{"formula": "the reaction SiH2N(CH3)2* → SiHN(CH3)2* + H* on Mo(111)", "xc": "rev-vdW-DF2", "remark": "this method missed its lab check", "Ea from the adsorbed reactant [eV]": 0.25}
{"formula": "CH2OH* → HCHO* + H* on the Si-terminated (10-11) surface of hexagonal MoSi2", "xc": "r2SCAN+rVV10//rev-vdW-DF2", "remark": "the same calculation in rev-vdW-DF2 missed its lab check; the surface itself rearranges", "Ea from the adsorbed reactant [eV]": 0.78}